First-principles data

Task: estimate the DFT (r2SCAN) result for an O atom (neighbours Zn at 1.98 Å (which has 3 O), Zn at 2.04 Å (4 O), In at 2.13 Å (6 O), In at 2.14 Å (5 O); 2.67 Å from the defect) at an O vacancy holding one H (charge +1; as H on metal; the missing O was bonded to 2 In, 1 Ga and 1 Zn; nearest metals Ga at 1.7 Å, Zn at 2.0 Å, In at 2.6 Å, In at 2.9 Å and Ga at 3.2 Å) in amorphous InGaZnO4 of low density (5.53 g/cm³) (remark: such values missed their lab check; a learned potential made the glass).
Answer: nuclear quadrupole coupling constant C_Q of ¹⁷O -1.90 MHz and asymmetry parameter of the nuclear quadrupole interaction 0.45

Task: estimate the HSE06 on r2SCAN geometries result for an O atom (bonded to 1 In, 1 Ga and 1 Zn; 3.35 Å from the defect) at interstitial H (charge -1; as a hydroxyl; nearest metals Ga at 2.4 Å, In at 2.6 Å, In at 2.7 Å, Zn at 3.3 Å and In at 3.6 Å) in amorphous In-Ga-Zn oxide (In:Ga:Zn = 3:1:2) (remark: such values missed their lab check; a learned potential made the glass; it may ionize in a larger cell; metals trap two of the electrons, and in HSE06 such forms are almost never as stable as charge +1).
Answer: nuclear quadrupole coupling constant C_Q of ¹⁷O 5.27 MHz

Task: estimate the DFT (r2SCAN) result for an O atom (bonded to 2 In and 1 Ga; 3.31 Å from the defect) at an O vacancy (charge +2; the missing O was bonded to 1 In and 2 Ga; nearest metals Ga at 2.1 Å, In at 2.3 Å, Ga at 2.8 Å, In at 3.4 Å and Ga at 3.4 Å) in amorphous oxide of In and Ga in the atomic ratio 3:1 (remark: such values missed their lab check; a learned potential made the glass; includes a lasting rearrangement of the glass).
Answer: nuclear quadrupole coupling constant C_Q of ¹⁷O 4.97 MHz and asymmetry parameter of the nuclear quadrupole interaction 0.36

Task: estimate the r2SCAN with semicore states result for an O atom (bonded to 2 Ga and 2 Zn at 1.88 to 2.09 Å) in amorphous oxide of Ga and Zn in the atomic ratio 1:2 (defect-free quenched configuration #2) (remark: such values missed their lab check; a learned potential made the glass).
Answer: nuclear quadrupole coupling constant C_Q of ¹⁷O -1.80 MHz